Simulation summary

compound & symmetry & system & functional & remark & result \\
\hline
hafnium titanium silicide HfTi3Si8 & Amm2 & [100]–[010] shear strain: +4.5% & r2SCAN & - & electronic density of states near the Fermi level (within about 0.4 eV) 0.262 states/eV per atom; ΔE vs. the undeformed cell 12.93 meV/atom; stress in shear 6.207 GPa \\
AuNiSe2 & Amm2 & at 4.5 GPa & PBE & - & electronic density of states near the Fermi level (within about 0.4 eV) 0.750 states/eV per atom \\
CSi5 & P-6m2 & under biaxial strain of +1% in the (0001) plane & PBEsol & - & electronic density of states near the Fermi level (within about 0.4 eV) 0.146 states/eV per atom; ΔE vs. the undeformed cell 2.060 meV/atom; half-trace of the in-plane stress tensor (compression negative) 2.021 GPa \\
niobium titanium silicide NbTi3Si8 & Pmm2 & - & PBE & doubtful: the average over energy may be far from the value at the Fermi level itself, and can even change the other way & electronic density of states near the Fermi level (within about 0.4 eV) 0.329 states/eV per atom \\
manganese nickel silicide MnNi2Si & P4_2/mmc & - & PBEsol & not the ground state; doubtful: the average over energy may be far from the value at the Fermi level itself, and can even change the other way & electronic density of states near the Fermi level (within about 0.4 eV) 0.707 states/eV per atom \\
lead tin mercury telluride Pb2SnHgTe4 & P4/mmm & - & r2SCAN & - & electronic density of states near the Fermi level (within about 0.4 eV) 0.233 states/eV per atom \\
aluminum zirconium carbide Al4ZrC4 & P-3m1 & pressure: 8 GPa & PBE & - & electronic density of states near the Fermi level (within about 0.4 eV) 0.120 states/eV per atom \\
titanium vanadium oxide TiV3O8 & P2/m & (001) in-plane biaxial strain of +1%, no out-of-plane cell relaxation & LDA & - & electronic density of states near the Fermi level (within about 0.4 eV) 0.511 states/eV per atom; spin polarization near the Fermi level 82.29 %; maximum atom-resolved spin moment 1.320 μB \\
MgBi2O5 & Cmcm & - & PBE & - & electronic density of states near the Fermi level (within about 0.4 eV) 0.306 states/eV per atom \\
Y-Pt-Ga-Al compound Y2Pt8GaAl & Cmmm & - & r2SCAN & - & electronic density of states near the Fermi level (within about 0.4 eV) 0.359 states/eV per atom \\
ZrNbCN & P4mm & P4mm order with 17% unlike pairs & r²SCAN+D3(BJ)-ATM & - & electronic density of states near the Fermi level (within about 0.4 eV) 0.364 states/eV per atom \\
YbC6 & P63/mmc & -1.5% biaxial strain in the (0001) plane & r2SCAN & - & electronic density of states near the Fermi level (within about 0.4 eV) 0.306 states/eV per atom; ΔE vs. the undeformed cell 11.98 meV/atom; half-trace of the in-plane stress tensor (compression negative) -12.59 GPa \\